First-principles data

hydroxylated (101) face of α-cristobalite SiO2 with 4.9 OH nm⁻² present as single silanols, band of the rock of CH3 bonded to Si (the highest in wavenumber of 3 such; 3 modes per cell) at the reacting site before the step O-SiMe3* + SiH2(NEt2)2 → O-SiH2(NEt2)* + SiMe3(NEt2) (earlier: SiMe3(NMe2) binds at O-H and loses NMe2 as HNMe2), 1.6 nm² cell / rev-vdW-DF2 (remark: not checked against measurements) / infrared band strength per cell for out-of-plane polarisation 35 km/mol